First-principles data

ordered Sn0.5Si0.5O2 [Cmmm, #65], +1% biaxial strain in the (010) plane by DFT-HSE06 → calculated smallest direct gap 3.837 eV